DFT results

1. Al3B3P4As2 in P3m1, No. 156: HSE06 transverse elastic wave velocity in the polycrystal 4.724 km/s, Debye temperature (elastic) 610.3 K
2. TlFeSe2 in C2/m, No. 12: r2SCAN (remark: not the ground state; doubtful) shortest Tl–X distance (X in the first shell) 3.132 Å, maximum distance from Tl to its first-shell neighbors 3.438 Å
3. Cs2YScTe4 in P-3m1, No. 164: LDA (remark: doubtful: it includes the strain energy of another functional's geometry) ΔE_f -1.3 eV atom⁻¹
4. Li5NBr2 in Immm: HSE06 theoretical lowest direct bandgap 3.536 eV
5. Cu2ZnSiTe3S in Pc, No. 7: PBEsol hole effective mass (harmonic mean over directions) 0.251 m_e
6. Ti2CoAl5 in P4/mmm, No. 123: EAM (force field) bulk modulus B_0 93 GPa
7. CN2OSe2 in P212121, No. 19: r2SCAN+D3(BJ) ΔE_f 0.4 eV atom⁻¹
8. In2Ge2O5 in P-3m1: rev-vdW-DF2 conduction-band effective mass 0.18 m_e
9. Mo2RuTe4 in P-1: B1WC theoretical energy gap 0.7 eV
10. La8Y2Sb2SeS3 in C2/m, No. 12: HSE06 theoretical energy gap 0.0 eV
11. In3NP2 in P3m1, +1.6% biaxial strain in the (0001) plane, other dimensions held: SevenNet-l3i5 (machine-learned potential) total energy per atom referenced to zero strain 5.360 meV per atom, average of the two in-plane principal stresses (tension taken as positive) 2.333 GPa
12. TaNi7 in I4/mmm, No. 139: EAM (force field) (remark: without LO-TO splitting) highest optical phonon frequency at Γ 307 cm⁻¹
13. BiPSe3 in P21/m, No. 11, on the lattice of BiAsSe3: PBE0 theoretical energy gap 1.4 eV
14. Sn4SSeTe2 in C2/m, No. 12: vdW-DF2 ΔE_f -0.5 eV atom⁻¹
15. Al5B2P2As5 in R3m, No. 160, +1% biaxial strain in the (0001) plane: SCAN conduction-band effective mass 0.28 m_e
16. chalcopyrite CdGeAs2 in I-42d, No. 122: PBEsol volume 25 A^3/atom
17. RbZnBi in P4/nmm, No. 129: PET-MAD-S 1.6 (machine-learned potential) bulk modulus B_0 19 GPa
18. GeS2 in P63/mmc, No. 194: r2SCAN+D3(BJ) electronic density of states near the Fermi level (within about 0.2 eV) 0.379 states/eV per atom, relative energy vs. the P3121 polymorph 424.2 meV per atom
19. Ir6Ge2Si in P-62m, on the lattice of Ni6Ge2Si: PBEsol avg. NN distance r_NN 2.341 Å, average Ir-site bond length (first coordination sphere) 2.571 Å
20. V5RuGe2 in P-4m2, No. 115: optB88-vdW electronic density of states near the Fermi level (within about 0.2 eV) 0.571 states/eV per atom
21. PtAl in P63/mmc, No. 194: PBEsol electronic density of states near the Fermi level (within about 0.2 eV) 0.247 states/eV per atom, avg. Fermi velocity v_F 9.900 10⁵ m/s, Hill-averaged shear modulus G_H 36.33 GPa, Hill-averaged Young's modulus 101.3 GPa, C11 170.7 GPa, C12 158.6 GPa
22. Ru2Co3Pd2 in C2/m, No. 12, on the lattice of Fe2Co3Pd2: PBEsol+DMFT theoretical energy gap 0.0 eV
23. ZnGeO3 in P21/m, No. 11: rev-vdW-DF2 theoretical energy gap 1.5 eV
24. LiLu2FeO6 in R-3, No. 148, spins parallel: PBEsol+U max. atomic spin moment m_s 2.634 μ_B
25. Nb2MoO8 in Cmm2: HSE06 theoretical lowest direct bandgap 2.929 eV, hole effective mass (harmonic mean over directions) 2.135 m_e, median ħω of optical transitions 6.653 eV
26. Cu2SiSe3 in Cc, No. 9: LDA conduction-band effective mass 0.07 m_e
27. MnW3Co8 in P-4m2, No. 115, on the lattice of NbW3Co8: r2SCAN electronic density of states near the Fermi level (within about 0.4 eV) 0.959 states/eV per atom, spin polarisation of the electronic states near the Fermi level -40.94 %, max. atomic spin moment m_s 3.708 μ_B
28. KTlO in C2/m, No. 12, +0.8% uniaxial strain along [100]: GW (G0W0 from HSE06) theoretical lowest direct bandgap 2.973 eV
29. Zn2WO4 in C2/c, No. 15: MACE-MPA-0 (machine-learned potential) (remark: without LO-TO splitting) highest optical phonon frequency at Γ 807 cm⁻¹
30. Ti2PtSiGe in Cmmm, No. 65: PBEsol ΔE vs. Pmc21 order 5.388 meV per atom
31. TaNbWMo in F-43m, No. 216, +2.25% uniaxial strain along [001]: r2SCAN electronic density of states near the Fermi level (within about 0.2 eV) 0.642 states/eV per atom, avg. Fermi velocity v_F 7.391 10⁵ m/s, total energy per atom referenced to zero strain 6.277 meV per atom, σ (uniaxial, tension positive) 5.601 GPa
32. BaPdMnGa in R3m, No. 160: optPBE-vdW net magnetization 0.9 μ_B/atom